Calculated properties

Compound & System & Functional & Remark & Nuclear quadrupole interaction constant C_Q(¹¹⁵In) [MHz] \\
\hline
low-density amorphous InGaZnO4 (4.75 g/cm³) & In atom (bonded to 5 O; 3.86 Å from the defect) at interstitial H (charge -1; as a hydroxyl; nearest metals Ga at 2.3 Å, Zn at 2.4 Å, In at 2.6 Å, Zn at 2.9 Å and In at 3.0 Å) & HSE06 on r²SCAN geometries & such values missed their lab check, which had only other elements; a learned potential made the glass; metals trap two of the electrons, and in HSE06 such forms are almost never as stable as charge +1; the sign means little, as η is near 1 & 210 \\